Simulation summary

* c-In2O3, In-site Na, charge -1, spin 1/2, on the In site with 6 O at a mean 2.18 Å, about C1 symmetry, nucleus: In with 6 O at 2.12 to 2.22 Å, 2.16 Å from the atom with the most spin: DFT-HSE06 (remark: this charge is never the stable one; the isotropic part lacks core polarization) A(¹¹⁵In) principal value (smallest in magnitude) -103 MHz, ¹¹⁵In A-tensor principal component (middle in magnitude) -108 MHz, principal ¹¹⁵In hyperfine coupling constant of largest magnitude -113 MHz